DFT results

## SiP (space group P-3m1), (0001) surface
r²SCAN results
ionization potential (IP): 5.74 eV

## (10$\bar{1}$3)-oriented Cs$_{2}$GeH$_{3}$ surface (space group P3m1, No. 156)
r²SCAN results
surface energy γ: 0.15 J/m^2

## Be$_{2}$NO$_{3}$P (space group P2$_{1}$/m, No. 11), temperature: 300
Boltzmann equation in r2SCAN results
average lattice thermal conductivity at 300 K from the Boltzmann transport equation with r2SCAN: 47.55 W m⁻¹ K⁻¹
r2SCAN phonon thermal conductivity κ$_{ph}$ in the direction of poorest heat conduction at 300 K: 25.7 W m⁻¹ K⁻¹
highest-to-lowest directional ratio of lattice thermal conductivity κ$_{l}$ at 300 K obtained by solving the BTE with r2SCAN force constants: 3.43
average phonon broadening relative to mode frequency at 300 K from the BTE with the r2SCAN functional: 0.80 %
off-diagonal fraction κ$_{OD}$/κ$_{L}$ at 300 K (BTE, r2SCAN): 1.00 %

## Si$_{7}$Sr$_{4}$Zn (space group P3m1, No. 156)
r²SCAN results
formation enthalpy: -0.44 eV atom⁻¹

## As$_{8}$CdIn$_{4}$Sn$_{2}$Zn (space group P$\bar{4}$2m, No. 111)
HSE06+D3 results
calculated VBM–CBM gap: 0.61 eV

## Sc3AsSe2 (space group Immm), (010) surface
r²SCAN results
surface energy γ: 0.60 J/m^2

## wurtzite MgS (space group P6$_{3}$mc, No. 186), temperature: 300, grain: 20
r2SCAN+rVV10 results
κ$_{L}$ along the highest-κ direction at 300 K (r2SCAN, BTE): 40.06 W m⁻¹ K⁻¹
isotropic average of the lattice thermal conductivity tensor at 300 K without isotopic disorder (phonon Boltzmann equation, r2SCAN meta-GGA): 40.71 W m⁻¹ K⁻¹
relative weight of four-phonon processes in the scattering of heat-conducting phonons at 300 K (r2SCAN Boltzmann transport): 14.4 %
phonon mean free path at which the normalized cumulative κ$_{L}$ reaches 0.5 (BTE with r2SCAN, T = 300 K): 65.5 nm
phononic thermal conductivity κ$_{ph}$ parallel to the crystallographic a axis at 300 K from the BTE at the r2SCAN level: 37.75 W m⁻¹ K⁻¹
phonon thermal conductivity along b at 300 K from r²SCAN Boltzmann transport calculations: 37.75 W m⁻¹ K⁻¹

## B$_{4}$O$_{12}$Si$_{3}$ (space group C2, No. 5)
r2SCAN+rVV10 results
pressure coefficient of the mean refractive index: 11.75 10⁻³ per GPa
max. stress optical coefficient (SOC): 11.9 per TPa
maximum acousto-optical figure of merit n⁶p²/(ρv³) for longitudinal sound waves: 6.66 10⁻¹⁵ s³/kg
highest value of the Brillouin figure n⁷p²/(ρv): 231 10⁻⁹ m² s/kg

## As$_{2}$BrRb$_{2}$Zn$_{2}$ (space group I4/mmm, No. 139)
r²SCAN results
average volume per atom: 27.1 Å³/atom

## F$_{3}$O$_{3}$Ta$_{2}$ (space group I2$_{1}$3, No. 199)
GGA-PBEsol results
K$_{0}$: 133 GPa

## InS$_{3}$Sb (space group Pnma, No. 62)
HSE results
calculated VBM–CBM gap: 2.29 eV

## Nb4C3O2 (space group C2/m)
r²SCAN results
average volume per atom: 12.0 Å³/atom

## BeSi$_{2}$Tc$_{5}$ (space group I4/mcm, No. 140)
r²SCAN results
average volume per atom: 12.8 Å³/atom

## keatite (O$_{2}$Si) (space group P4$_{3}$2$_{1}$2, No. 96)
r²SCAN results
low-frequency dielectric constant: 4.3
measured: O2Si (phase not stated): static permittivity = 3.9

## ZrSnO3 (space group R-3)
r²SCAN results
formation enthalpy: -2.67 eV atom⁻¹

## CdCuHgInS$_{4}$ (space group I$\bar{4}$, No. 82)
HSE results
calculated VBM–CBM gap: 1.07 eV

## Al$_{7}$Hf$_{3}$Si$_{2}$ (space group I$\bar{4}$m2, No. 119)
r²SCAN results
calculated VBM–CBM gap: 0.00 eV

## Co$_{7}$Pt (space group Fm$\bar{3}$m, No. 225)
r²SCAN results
average volume per atom: 11.6 Å³/atom

## (101)-oriented PtS surface (space group P4$_{2}$/mmc, No. 131)
r²SCAN results
ionization potential (IP): 5.68 eV

## B$_{6}$Mg$_{4}$O$_{13}$ (space group I$\bar{4}$3m, No. 217)
first-order quasi-harmonic phonons in HSE06 (with r2SCAN's k-mesh correction) results
HSE06 maximum directional coefficient of thermal expansion at 300 K: 3.0 10⁻⁶/K
HSE06 maximum axial CTE magnitude at 300 K: 3 10⁻⁶/K

## NiTi2O5 (space group C2/c)
derived from displacements and Berry phases for the dielectric response (r2SCAN) results
lowest polar phonon frequency: 154 cm⁻¹

## (100)-oriented GaN surface (space group Fm$\bar{3}$c, No. 226)
r²SCAN results
ionization potential (IP): 5.78 eV
measured: GaN (P63mc): ionisation energy = 7.5 eV (p-type; sum of electron affinity and band gap)

## BaCsSb (space group Pnma, No. 62)
r2SCAN+rVV10 results
magnetization M: 0.00 μB/atom

## Ag$_{2}$As$_{4}$HgSe$_{12}$Tl$_{2}$Zn$_{3}$ (space group P1, No. 1)
r²SCAN results
formation enthalpy: -0.39 eV atom⁻¹